Computed values

optB86b-vdW on r2SCAN geometries gives vacancy-assisted calcium migration in orthorhombic RhSi in Pnma (substitutional on the Si site, paired with a Si vacancy, b < a < c setting) (remark: not checked against measurements; the host rearranges differently round the pair and the lone vacancy) a solute–vacancy binding energy (positive = attractive) of 1.20 eV.

PBEsol on r2SCAN geometries gives vacancy-assisted hafnium migration in tetragonal WSi2 in I4/mmm (substitutional on the W site, paired with V_W) (remark: not checked against measurements; may not be converged with the cell's size) a solute–vacancy binding energy (positive = attractive) of 0.07 eV.

PBEsol on r2SCAN geometries gives vacancy-assisted germanium migration in orthorhombic Mo2C in Pbcn (on the Mo site, paired with a V_Mo, axes a < c < b) (remark: not checked against measurements) a solute–vacancy binding energy (positive = attractive) of 1.03 eV.

PBEsol on r2SCAN geometries gives vacancy-assisted titanium migration in cubic Al2Au in Fm-3m (substitutional on the Al site, paired with V_Al) (remark: not checked against measurements) a solute–vacancy binding energy (positive = attractive) of 0.04 eV.